Computed values

Mg2CdS2O [Cm, No. 8] | EV93 | average high-frequency dielectric constant: 4.279 | polarization-averaged long-wavelength refractive index: 2.069
scandium orthoarsenate (ScAsO4) [Pbcn, No. 60] | GAM | average high-frequency dielectric constant: 4.469 | polarization-averaged long-wavelength refractive index: 2.114
aluminium antimonate (AlSbO4) [P2/c, No. 13], keeping the AlVO4 lattice | r2SCAN+D3(BJ)-ATM | average high-frequency dielectric constant: 3.583 | polarization-averaged long-wavelength refractive index: 1.893
ZnSeF [C2, No. 5] | r2SCAN+D3(BJ) | average high-frequency dielectric constant: 3.933 | polarization-averaged long-wavelength refractive index: 1.983